Within DFT (r2SCAN), Co2NbSi2 (space group I4/mmm) (+2.4% biaxial strain in the (100) plane) is found to have a lattice parameter c of 9.936 Å, a mass density of 6.859 g cm⁻³, a mean nearest-neighbour distance of 2.331 Å, a shortest Si–neighbor distance in the first coordination shell of 2.210 Å, a first-shell Si bond distance (max.) of 2.367 Å and an εzz (z normal to the (100) plane) of -1.934 %.

Within DFT (r2SCAN), orthorhombic ZnGeN₂ (-1% uniaxial strain along [100]) is found to have a static dielectric constant of 10.

Within hybrid DFT (HSE06), Al₆P₃As₂Sb (space group P3m1) is found to have a calculated bandgap of 1.0 eV.

Within DFT (r2SCAN), Zn2CdGe3As6 (space group C2) is found to have a volume per atom of 23 Å³ per atom.

Within DFT-PBEsol, Zn4SSe2Te (space group I-42m) (-1% uniaxial strain along [001]) (remark: doubtful) is found to have an orientationally averaged electronic relative permittivity εr,∞ of 7.590 and a polarization-averaged long-wavelength refractive index of 2.755.

InGaSb2O8 (space group P-1) was studied in MACE-MPA-0 (machine-learned potential), where its volume per atom equals 12 Å³ per atom.

In₄PAs₂Sb (space group P4̄2m) was studied in DFT (LDA), where its C44 equals 35.16 GPa, its Poisson's ratio (Voigt–Reuss–Hill average) equals 0.303, its Vickers hardness (empirical model) equals 4.035 GPa, its polycrystalline P-wave velocity equals 4.092 km s⁻¹, its polycrystalline transverse sound velocity equals 2.175 km s⁻¹ and its θD^el equals 238.3 K.

Ir₁₀NiPt (space group I4/mmm) was studied in DFT (r2SCAN), where its density of electronic states g(E) within roughly 0.4 eV on either side of the Fermi level equals 1.047 states/eV per atom, its highest phonon frequency at q = 0 for the cell used in the calculation equals 196.0 cm^-1 and its Ir₅Pt–Ir₅Ni mixing energy (P4/mmm endmembers as reference) equals 0.743 meV atom⁻¹.

Ta₂TiVN₄ (space group P4mm) was studied in DFT-PBEsol, where its lowest q = 0 optical phonon frequency ν_opt (minus sign if imaginary) equals 83.04 cm^-1.

Within DFT (r2SCAN), Ta₃MoAs₄ (space group C2) is found to have a density of electronic states g(E) within roughly 0.2 eV on either side of the Fermi level of 0.445 states/eV per atom.

RbCsZn₂P₂ (space group P3̄m1) was studied in hybrid DFT (HSE06), where its lowest q = 0 optical phonon frequency ν_opt (minus sign if imaginary) equals 46.55 cm^-1.

LiCaCl3 (space group R3c) was studied in hybrid DFT (HSE06), where its directionally averaged hole effective mass (harmonic mean) equals 1.323 m_0, its G_VRH equals 12.45 GPa, its Young's modulus (Voigt–Reuss–Hill average) equals 31.67 GPa, its C11 equals 43.80 GPa, its C12 equals 18.87 GPa and its C13 equals 12.96 GPa.